DFT results

GW (G₀W₀@PBE) gives ordered Ga₀.₅Al₀.₅N (No. 156) ((0001) biaxial strain, ε = -1%) a calculated direct band gap of 3.940 eV. HSE06@PBE predicts that γ-germanium nitride has a calculated direct band gap of 3.132 eV. GGA-PBE predicts that a two-dimensional structure of ordered W₀.₅Mo₀.₅S₂ (ΔL/L_0 = +6% along the in-plane direction orthogonal to a shortest lattice vector, other dimensions clamped) has a calculated direct band gap of 1.493 eV. WC gives ScPb₂TaO₆ (No. 38) (ε_[001] = -1%, uniaxial) a calculated direct band gap of 2.518 eV. HSE06@PBE gives Sn₃MgO₄ (No. 99) a calculated direct band gap of 2.462 eV. optB88-vdW predicts that SiS2 (I-42d) (on the lattice of GeS2) (remark: doubtful: it relaxed to a cell whose proportions differ from the given one's by over 8%) has a calculated direct band gap of 3.032 eV. PBE0@PBE gives ordered MoS₁.₅Se₀.₅ (No. 11) (ε_[010] = +1%, uniaxial) a calculated direct band gap of 2.490 eV. HSE03 gives Ga₂AlAs₃ (No. 156) (lattice fixed to that of In₂AlAs₃) a calculated direct band gap of 0.450 eV. PBE0@PBE gives Sn2SSe3 (P-3m1) (+3% biaxial strain in the (0001) plane, other dimensions held) a calculated direct band gap of 1.688 eV. GGA-PBE predicts that anatase titanium dioxide has a calculated direct band gap of 2.476 eV. In the lab, it shows a smallest direct gap of 3.5 eV (anatase). PW91 predicts that ScGa₃O₆ (No. 8) has a calculated direct band gap of 2.431 eV. HSE06@PBE gives GaAlAsSb (No. 160) a calculated direct band gap of 0.818 eV. HSE06@PBE predicts that Sn₂Ge₃SiN₈ (No. 8) (ε_[001] = -2.4%, uniaxial) has a calculated direct band gap of 2.469 eV. HSEsol predicts that Ca₂ScNbO₆ (No. 123) (under an applied pressure of 3 GPa) has a calculated direct band gap of 2.666 eV. HSE06@PBE predicts that Y₂TaNbO₈ (No. 21) has a calculated direct band gap of 4.012 eV. PBE+D3(BJ) gives ordered AlSe₀.₅S₀.₅ (No. 187) (lattice fixed to that of Ga₂SeS) a calculated direct band gap of 2.073 eV.